Simulation summary

[r²SCAN on r²SCAN+rVV10 geometries] vacuum-separated HfO2 (111) slab containing 6 cation planes and constructed from the non-centrosymmetric orthorhombic structure (space group Pca2_1), polar axis c, with 1 × (OH⁻ added on the positive face and H⁺ added on the negative face), doped with 1 Ti for Hf per 45 Å² cell, dopants in the outermost cation layer at the polarization's negative face (remark: not checked against measurements): E_sol (from rutile TiO2, releasing m-HfO2) = 0.108 eV per Ti